First-principles data

Q: What does r2SCAN give for an In atom (bonded to 6 O; to 5 O without the defect; 3.45 Å from the defect) at interstitial H (charge +1; as a hydroxyl; nearest metals Zn at 2.6 Å, In at 2.7 Å, In at 3.0 Å, In at 3.0 Å and In at 3.0 Å) in amorphous In-Ga-Zn oxide (In:Ga:Zn = 2:1:1) (remark: not checked against measurements; a learned potential made the glass; includes a lasting rearrangement of the glass; without the cell's charged background, about 0.2 eV higher per unit of positive charge; with the core hole its sign may differ)?
A: The initial-state ΔBE(In 1s) vs. the In mean in the defect-free film is -0.34 eV and the defect-induced initial-state shift in the In 1s binding energy of the same atom is -0.22 eV.

Q: What does r2SCAN give for an In atom (bonded to 6 O; 3.53 Å from the defect) at interstitial H (charge -1; as a hydroxyl; nearest metals Zn at 2.4 Å, In at 2.6 Å, In at 2.7 Å, In at 3.0 Å and In at 3.3 Å) in amorphous oxide with a metal composition of In:Ga:Zn = 4:1:1 (remark: not checked against measurements; a learned potential made the glass; metals trap two of the electrons, and in HSE06 such forms are almost never as stable as charge +1; includes a lasting rearrangement of the glass; without the cell's charged background, about 0.2 eV higher per unit of positive charge; with the core hole its sign may differ)?
A: The initial-state ΔBE(In 1s) vs. the In mean in the defect-free film is -0.23 eV and the defect-induced initial-state shift in the In 1s binding energy of the same atom is -0.16 eV.

Q: What does r2SCAN give for an In atom (bonded to 6 O; to 5 O without the defect; 3.74 Å from the defect) at an O vacancy holding one H (charge -1; as H on metal; the missing O was bonded to 2 In and 2 Ga; nearest metals In at 1.6 Å, In at 2.0 Å, Ga at 2.2 Å, Ga at 3.0 Å and Ga at 3.3 Å) in amorphous InGaO_x (In/Ga = 2/1) (remark: not checked against measurements; a learned potential made the glass; it may ionize in a larger cell; metals trap two of the electrons, and in HSE06 such forms are almost never as stable as charge +1; includes a lasting rearrangement of the glass; without the cell's charged background, about 0.2 eV higher per unit of positive charge; with the core hole its sign may differ)?
A: The initial-state ΔBE(In 1s) vs. the In mean in the defect-free film is -0.39 eV and the defect-induced initial-state shift in the In 1s binding energy of the same atom is -0.23 eV.

Task: estimate the r2SCAN result for an In atom (neighbours O at 2.14, 2.18, 2.20, 2.21, 2.27 and 2.27 Å; nearest metal Ga at 2.99 Å) in amorphous In-Ga-Zn oxide (In:Ga:Zn = 3:2:1) (defect-free, quenched sample 7) (remark: not checked against measurements; a learned potential made the glass).
Answer: initial-state ΔBE(In 1s) vs. the In mean in the defect-free film -0.24 eV

Q: What does r2SCAN give for an In atom (bonded to 6 O; 3.37 Å from the defect) at an O vacancy holding two H (charge 0; as two H on metals; the missing O was bonded to 3 In and 1 Ga; nearest metals Ga at 1.8 Å, In at 2.3 Å, In at 2.4 Å, In at 2.5 Å and In at 3.6 Å) in amorphous oxide with a metal composition of In:Ga:Zn = 10:1:1 (remark: not checked against measurements; a learned potential made the glass; includes a lasting rearrangement of the glass; with the core hole its sign may differ)?
A: The initial-state ΔBE(In 1s) vs. the In mean in the defect-free film is 0.13 eV and the defect-induced initial-state shift in the In 1s binding energy of the same atom is -0.08 eV.

Q: What does r2SCAN give for an In atom (bonded to 5 O; 2.77 Å from the defect) at interstitial H (charge -1; as a hydroxyl; nearest metals In at 2.5 Å, In at 2.6 Å, In at 2.8 Å, In at 3.0 Å and In at 3.3 Å) in amorphous InGaO_x (In/Ga = 3/1) (remark: not checked against measurements; a learned potential made the glass; it may ionize in a larger cell; metals trap two of the electrons, and in HSE06 such forms are almost never as stable as charge +1; without the cell's charged background, about 0.2 eV higher per unit of positive charge; with the core hole its sign may differ)?
A: The initial-state ΔBE(In 1s) vs. the In mean in the defect-free film is 0.04 eV and the defect-induced initial-state shift in the In 1s binding energy of the same atom is 0.08 eV.

Task: estimate the r2SCAN result for an In atom (bonded to 5 O; 3.31 Å from the defect) at interstitial H (charge +1; as a hydroxyl; nearest metals In at 2.3 Å, In at 2.6 Å, In at 2.7 Å, In at 2.9 Å and In at 3.3 Å) in amorphous oxide with a metal composition of In:Ga:Zn = 3:1:1 (remark: not checked against measurements; a learned potential made the glass; includes a lasting rearrangement of the glass; without the cell's charged background, about 0.2 eV higher per unit of positive charge; with the core hole its sign may differ).
Answer: initial-state ΔBE(In 1s) vs. the In mean in the defect-free film 0.12 eV and defect-induced initial-state shift in the In 1s binding energy of the same atom -0.20 eV

Q: What does r2SCAN give for an In atom (neighbours O at 2.13, 2.15, 2.16, 2.18, 2.25 and 2.26 Å; nearest metal In at 3.20 Å; 2.8 Å from the defect) at interstitial H (charge +1; as a hydroxyl; nearest metals In at 2.6 Å, In at 2.7 Å, In at 2.8 Å, In at 2.9 Å and In at 3.0 Å) in amorphous In-Zn oxide (In:Zn = 5:1) (remark: not checked against measurements; a learned potential made the glass; without the cell's charged background, about 0.2 eV higher per unit of positive charge; with the core hole its sign may differ)?
A: The initial-state ΔBE(In 1s) vs. the In mean in the defect-free film is -0.01 eV and the defect-induced initial-state shift in the In 1s binding energy of the same atom is 0.26 eV.

Task: estimate the r2SCAN result for an In atom (bonded to 6 O; to 5 O without the defect; 3.09 Å from the defect) at interstitial H (charge -1; as H on metal; nearest metals Ga at 1.7 Å, In at 1.8 Å, Ga at 2.7 Å, In at 3.1 Å and Ga at 3.3 Å) in amorphous In-Ga oxide (In:Ga = 1:1) (remark: not checked against measurements; a learned potential made the glass; usually not the lowest form at this charge; includes a lasting rearrangement of the glass; without the cell's charged background, about 0.2 eV higher per unit of positive charge; with the core hole its sign may differ).
Answer: initial-state ΔBE(In 1s) vs. the In mean in the defect-free film -0.31 eV and defect-induced initial-state shift in the In 1s binding energy of the same atom -0.28 eV

Q: What does r2SCAN give for an In atom (neighbours O at 2.08, 2.15, 2.19, 2.42 and 2.61 Å; H at 1.75 Å; nearest metal Ga at 2.99 Å; 1.75 Å from the defect) at interstitial H (charge -1; as H on metal; nearest metals In at 1.7 Å, Ga at 1.8 Å, Ga at 2.5 Å, Zn at 3.1 Å and Ga at 3.4 Å) in amorphous oxide with a metal composition of In:Ga:Zn = 1:2:1 (remark: not checked against measurements; a learned potential made the glass; usually not the lowest form at this charge; includes a lasting rearrangement of the glass; without the cell's charged background, about 0.2 eV higher per unit of positive charge; with the core hole its sign may differ)?
A: The initial-state ΔBE(In 1s) vs. the In mean in the defect-free film is 0.58 eV and the defect-induced initial-state shift in the In 1s binding energy of the same atom is 0.12 eV.

Task: estimate the r2SCAN result for an In atom (bonded to 6 O; 3.54 Å from the defect) at interstitial H (charge -1; as H on metal; nearest metals Ga at 1.7 Å, Zn at 1.8 Å, Ga at 2.7 Å, Ga at 3.1 Å and In at 3.2 Å) in amorphous oxide with a metal composition of In:Ga:Zn = 2:3:1 (remark: not checked against measurements; a learned potential made the glass; usually not the lowest form at this charge; without the cell's charged background, about 0.2 eV higher per unit of positive charge; with the core hole its sign may differ).
Answer: initial-state ΔBE(In 1s) vs. the In mean in the defect-free film -0.35 eV and defect-induced initial-state shift in the In 1s binding energy of the same atom 0.02 eV

Q: What does r2SCAN give for an In atom (bonded to 6 O; 2.85 Å from the defect) at interstitial H (charge +1; as a hydroxyl; nearest metals In at 2.6 Å, In at 2.7 Å, In at 2.8 Å, In at 2.9 Å and Ga at 3.1 Å) in amorphous oxide with a metal composition of In:Ga:Zn = 4:2:3 (remark: not checked against measurements; a learned potential made the glass; without the cell's charged background, about 0.2 eV higher per unit of positive charge; with the core hole its sign may differ)?
A: The initial-state ΔBE(In 1s) vs. the In mean in the defect-free film is 0.13 eV and the defect-induced initial-state shift in the In 1s binding energy of the same atom is 0.30 eV.